Simulation summary

| compound | space group | system | functional | remark | result |
|---|---|---|---|---|---|
| tetragonal RuCoNiSi6 | I4mm | at 6 GPa | LDA | - | calculated band gap Eg 0.00 eV |
| Cu2CoF6 | P-3m1 | - | PBE+U | - | lattice parameter along the a axis 9.240 Å; unit-cell parameter c 4.444 Å |
| trigonal TiMo2S3Se3 | P3m1 | - | GFN1-xTB (tight binding) | doubtful: it relaxed to a cell whose proportions differ from the given one's by over 8% | density of states within about 0.2 eV of the Fermi energy 0.270 states/eV per atom; GH 16.34 GPa; isotropic Young's modulus in the Voigt–Reuss–Hill (VRH) scheme 44.19 GPa; C11 127.9 GPa; C12 40.94 GPa; C13 15.63 GPa |
| orthorhombic TaNbP2 | Pmm2 | - | GGA-PBEsol | - | D_calc 8.959 g/cc; mean nearest-neighbour (NN) spacing 2.521 Å; lattice parameter along the a axis 3.290 Å; b lattice parameter 3.319 Å; unit-cell parameter c 5.700 Å; mean P-site bond distance (CN = 6) 2.523 Å |